Calculated properties

formula; case; theory; remark; energy required to form the defect in charge state -1 [eV]
interstitial F in amorphous InGaZnO4 (cooled at 3 K/ps); at a site where it rests at charge -1 as a fluoride ion, with F bonded to Zn at 2.06 Å, Zn at 2.08 Å, Fermi level at the conduction band minimum, against ½F2; DFT-HSE06; "a learned potential made the glass; not checked against measurements; one site in one model"; -2.84